DFT results

optB88-vdW run on RhCuTe4 (space group P2/m), at 8 GPa finished: density of states within about 0.2 eV of the Fermi energy = 0.444 states/eV per atom